Calculated properties

baddeleyite-type HfO2, oxygen vacancy defect (VO), charge +1, spin 1/2, on the O site with 3 Hf at a mean 2.08 Å, about C1 symmetry, nucleus: Hf with 6 O at 2.03 to 2.22 Å, 3.44 Å from the atom with the most spin by DD-PBE0 on HSE06 geometries (remark: hardly checked against measurements for such a metal; the orbital term is left out, and may be large; the isotropic part lacks core polarization) -> Hf-177 isotropic HFCC 61.0 MHz, dipolar ¹⁷⁷Hf hyperfine coupling constant T (A∥ = a_iso + 2T) 9.03 MHz
HfSiO4 [I41/amd], N on O's site, charge 0, spin 1/2, about Cs symmetry, nucleus: Hf with 7 O at 2.10 to 2.29 Å and 1 N at 2.16 Å, 2.16 Å from the atom with the most spin by r2SCAN on HSE06 geometries (remark: the isotropic part lacks core polarization) -> Hf-177 isotropic HFCC -26.1 MHz, dipolar ¹⁷⁷Hf hyperfine coupling constant T (A∥ = a_iso + 2T) -1.26 MHz
HfZrO4 [Pc], gallium substituting for hafnium (GaHf), polar orthorhombic phase, Hf and Zr in alternate (001) planes, charge -2, spin 1/2, about C1 symmetry, nucleus: Hf with 7 O at 2.01 to 2.28 Å, 3.57 Å from the atom with the most spin by PBEsol on HSE06 geometries (remark: this charge is never the stable one; the isotropic part lacks core polarization) -> Hf-177 isotropic HFCC 1.10 MHz, dipolar ¹⁷⁷Hf hyperfine coupling constant T (A∥ = a_iso + 2T) 0.76 MHz